Computed values

Within PBEsol, TaRu5 in P-62m is found to have an electrical resistivity at 300 K of 28.6 uOhm cm.
Within PBEsol, TiZrSnC in P6_3mc (on the lattice of ScZrSnC) is found to have an electrical resistivity at 300 K of 22.7 uOhm cm.
Within PBEsol, TiPdCu2 in Pmmn is found to have an electrical resistivity at 300 K of 27.8 uOhm cm.
Within r2SCAN, BaGaSi in P-6m2 (on the lattice of BaCuSi) is found to have an electrical resistivity at 300 K of 76.8 uOhm cm.
Within PBEsol, VWCN in Pmn2_1 (remark: doubtful) is found to have an electrical resistivity at 300 K of 18.0 uOhm cm.
Within PBEsol, SrCoRuGe2 in I-4m2 is found to have an electrical resistivity at 300 K of 25.0 uOhm cm.
SrIrAl4Si2 in P4/mmm was studied in PBEsol, where its electrical resistivity at 300 K equals 27.7 uOhm cm.
Pd2AgSn2 in P3m1 was studied in r2SCAN, where its electrical resistivity at 300 K equals 16.2 uOhm cm.
Experimentally, unstrained Ta (bcc, Im-3m) has a resistivity of 13 μΩ cm (298 K). Within PBEsol, bcc Ta (+2.25% shear strain between [110] and [001]) is found to have an electrical resistivity at 300 K of 12.8 uOhm cm.
HfTa5N6 in P-6m2 was studied in r2SCAN, where its electrical resistivity at 300 K equals 37.8 uOhm cm.
Within PBEsol, ZrSn2 in Fddd is found to have an electrical resistivity at 300 K of 15.1 uOhm cm.
TiRuAl5 in P4/mmm was studied in PBEsol, where its electrical resistivity at 300 K equals 16.0 uOhm cm.